compound & space group & method & result \\
\hline
SrLaNi8B2 & P6/mmm & r²SCAN & elastic constant (C11) 243 GPa; elastic constant (C12) 99.0 GPa; elastic constant (C13) 94.3 GPa; elastic constant (C33) 280 GPa; elastic constant (C44) 65.0 GPa \\
C6H3ClF3NO & P21/c & r2SCAN+rVV10 & calculated least direct gap 3.25 eV \\
Pd9Al2Sn & P4/mmm & r²SCAN & permittivity at 633 nm (ε1) -4.0; permittivity at 633 nm (ε2) 32 \\
CsScIn2Br6 & P21/c & r2SCAN+rVV10 & field gradient Vzz (Cs) -7.43 ×10²¹ V/m²; field gradient's asymmetry (Cs) 0.87; quadrupole coupling size (Cs) 0.616 MHz; highest NQR line (Cs) 0.121 MHz; field gradient Vzz (Sc) 0.76 ×10²¹ V/m²; field gradient's asymmetry (Sc) 0.64 \\
Ni4Cu3In & Pmma & r²SCAN & formation energy 0.03 eV per atom \\
Na2CaCeSe4 & P2/m & r2SCAN+rVV10 & elastic constant (C46) 5.7 GPa \\
Ba2Cu3O6 & P2/m & r²SCAN & electron mass (at 7° from [101]) 1.0 m_e; electron mass (at 14° from [10−1]) 4.2 m_e; electron mass (along b) 6.3 m_e \\
NbMnP & Pnma & r²SCAN & elastic constant (C11) 348 GPa; elastic constant (C12) 155 GPa; elastic constant (C13) 85.5 GPa; elastic constant (C22) 316 GPa; elastic constant (C23) 114 GPa; elastic constant (C33) 289 GPa \\
Zr2CoGa8 & P4/mmm & r²SCAN & states at the Fermi level per eV per atom of its element (Zr 4d) 0.49; states at the Fermi level per eV per atom of its element (Co 3d) 0.64; states at the Fermi level per eV per atom of its element (Ga 4s) 0.084; states at the Fermi level per eV per atom of its element (Ga 4p) 0.19 \\
TaMnRhPt & Pmmm & r²SCAN & sizes of spin moments (with spin-orbit coupling, Ta) 0.45 μB; sizes of spin moments (with spin-orbit coupling, Mn) 3.38 μB; sizes of spin moments (with spin-orbit coupling, Rh) 0.16 μB; net spin moment (with spin-orbit coupling) 2.91 μB per formula unit \\
Ba2ScPd3As4 & P-4m2 & r²SCAN & shear modulus 36.2 GPa; Young's modulus 93.3 GPa; Poisson ratio 0.29; density 7.06 g/cm³; hydrostatic bulk modulus 73.1 GPa; universal anisotropy index 0.33 \\
Sr3Pd & Cmcm & r2SCAN+rVV10 & elastic constant (C11) 44.2 GPa; elastic constant (C12) 14.0 GPa; elastic constant (C13) 16.9 GPa; elastic constant (C22) 31.3 GPa; elastic constant (C23) 9.0 GPa; elastic constant (C33) 28.9 GPa \\
AuScSnSe3 & Pnma & r2SCAN+rVV10 & mean Bader charge (Au) -0.08 e; mean Bader charge (Sc) 1.78 e; mean Bader charge (Sn) 0.96 e; mean Bader charge (Se) -0.88 e \\
MnIr3 & Pmmn & r²SCAN & net magnetic moment 0.00 μB per atom \\
PtV3O9 & C2/c & r²SCAN & mean Bader basin volume (Pt) 12.8 Å³; mean Bader basin volume (V) 7.9 Å³; mean Bader basin volume (O) 16.7 Å³ \\
Sr4InGa2 & R-3m & r²SCAN & mean Bader basin volume (Sr) 24.5 Å³; mean Bader basin volume (In) 40.7 Å³; mean Bader basin volume (Ga) 52.4 Å³ \\